First-principles data

compound & space group & case & functional & percentage contribution of four-phonon processes to the scattering of heat-carrying phonons & percentage contribution of tunneling to thermal conductivity \\
\hline
CaZnSiO$_{4}$·H$_{2}$O & Cc, no. 9 & absolute temperature 600 K & r2SCAN & 8 & 26 \\
KYBeF$_{6}$ & P2$_{1}$/m, no. 11 & absolute temperature 300 K & r2SCAN & 21 & 35 \\
MgPt$_{3}$(SO$_{4}$)$_{6}$ & R3, no. 146 & absolute temperature 300 K & r2SCAN & 11 & 25 \\
NaZr$_{2}$(AsO$_{4}$)$_{3}$ & R$\bar{3}$c, no. 167 & absolute temperature 300 K & r2SCAN & 19 & 34 \\
Na2SO3 & P-3 & at 300 K & r2SCAN & 26 & 31 \\
Ca$_{2}$Mg(CO$_{3}$)$_{3}$ & P31c, no. 159 & absolute temperature 300 K & r2SCAN & 11 & 22 \\
CsMnGa2(PO4)3·2H2O & C2/c & at 300 K & r2SCAN+U & 10 & 26 \\
Rb$_{2}$CuV$_{2}$O$_{4}$(PO$_{4}$)$_{2}$ & P2$_{1}$/c, no. 14 & absolute temperature 300 K & r2SCAN & 15 & 36 \\